DFT results

* polar orthorhombic (Pca21) HfO2 with Gd on 6.25% of the cation sites and compensating vacancies on 1.56% of the O sites, (001) film at +2% biaxial strain, one quasi-random Hf30Gd2O63 cell, uniform polarization reversal with the polar and spacer layers swapping roles: r2SCAN+rVV10 (remark: this method missed its lab check; the path passes a structure below both polar states; probably an upper bound; real films switch at far lower fields) intrinsic coercive field from the path's steepest slope (forward) 20.5 MV/cm, intrinsic coercive field from the path's steepest slope (backward) 26.9 MV/cm
* TiO2:Nd,H (rutile, 1 Nd_Ti + 1 H_i in 16 f.u.), most stable of the configurations considered, sp. gr. P1, a ≤ b (ideal rutile axes), single domain at 0 K, cell fixed at its stress-free shape and volume: r2SCAN+rVV10 with PBEsol's Born charges and ε∞ (remark: this method missed its lab check; the rutile cell is partly reconstructed; the rutile cell can't hold a distortion that may lower it; seems to include a switch that may be irreversible; the cell is polar, so this may be a frozen ferroelectric's response; undoped rutile TiO2 comes out much too soft) permittivity between fields of ±1 MV/cm (along c) 265, polarization induced by 1 MV/cm (along c, in the stiffer sense) 14.54 μC/cm², energy density stored at 1 MV/cm (along c, in the stiffer sense) 6.76 J/cm³, polarization induced by 1 MV/cm (along c, in the softer sense) 32.24 μC/cm², energy density stored at 1 MV/cm (along c, in the softer sense) 12.70 J/cm³
* pristine cobalt (0001) substrate, P atom (bonded to 3 H, and to 2 Co of the surface) of intact adsorbed PH3, adsorbate coverage of 1.19 per nm²: r2SCAN on r2SCAN+rVV10 geometries (remark: at best metastable, as a reacted form is lower) Bader charge of P (ground state) 1.04 e, Bader charge of P (with the core hole, counting its charge) 0.02 e, adsorbate's gain of Bader electrons with the core hole (which overstates the charge transfer) 0.92
* Si vacancy with added H near the interface of pseudomorphic Si0.5Ge0.5 on Si(001), at a depth of 3.4 Å in the Si from interface 1: r2SCAN (remark: one site in one model; the defect moves or rebonds away from this site; not checked against measurements) binding energy (positive if bound) relative to a free H atom (charge -1 before and after) 3.02 eV
* hydroxylated α-Al2O3(0001), with 15.3 bridging OH per nm², O atom (in C4FeO4; bonded to C; 2.7 Å above the adsorbate-free surface's top heavy atom; one of 2 alike) of the adsorbed product of the step Fe(CO)5 → Fe(CO)4* + CO, coverage 0.73 per nm²: r2SCAN ΔSCF on r2SCAN+rVV10 geometries (remark: its lab check passed, but had no case like this; the product may have lower forms; less sure, as electrons probably drifted into a level that the hole pulls down) core-level O 1s binding energy (from the vacuum level of the adsorbate-free surface, calibrated to one measured line) 537.96 eV, core-level O 1s binding-energy shift (relative to the substrate's own line) 3.72 eV, final-state (screening) part of the O 1s shift (relative to the substrate's own line) 0.07 eV
* Pt (Fm-3m), kink in the A step (close-packed, with a square microfacet) on the (111) surface, unreconstructed, from the vicinal (15 13 23) surface with kinks 12.5 Å apart and terraces 9.1 Å wide: LDA on rescaled PBEsol geometries (remark: the same calculation in r2SCAN+rVV10 missed its lab check) mean distance between thermal kinks (estimated at 25 °C for independent kinks) 320 nm, mean distance between thermal kinks (estimated at 200 °C for independent kinks) 19 nm, mean distance between thermal kinks (estimated at 400 °C for independent kinks) 4.6 nm
* w-AlN, Zr_Al-O_N, defect charge of -2: r2SCAN Bader charge of N (mean over 2 atoms 3.0 Å from the defect's centre, the higher in value of 2 sorts there) -2.29 e, Bader charge of Al (mean over 2 atoms 3.1 Å from the defect's centre) 2.41 e, Bader charge of Al (one atom 3.2 Å from the defect's centre) 2.38 e, Bader charge of N (one atom 3.2 Å from the defect's centre) -2.37 e, Bader charge of N (one atom 3.4 Å from the defect's centre) -2.44 e, Bader charge of N (one atom 3.7 Å from the defect's centre) -2.42 e
* SiH2Cl2* → SiHCl2* + H* step on Ni-terminated δ-Ni2Si(100), indexed with b < a < c, at an Cl precoverage of 5.7 nm⁻², in-plane cell area 1.05 nm²: harmonic transition-state theory on rev-vdW-DF2 (remark: this method missed its lab check on clean surfaces' barriers; the layer rearranges into a higher form than its reference, and a lower one may exist) log10 of the forward rate constant in s⁻¹ (200 °C) 9.9, log10 of the forward rate constant in s⁻¹ (300 °C) 10.5, log10 of the forward rate constant in s⁻¹ (400 °C) 10.9, log10 of the backward rate constant in s⁻¹ (300 °C, per site at unit coverages) 8.4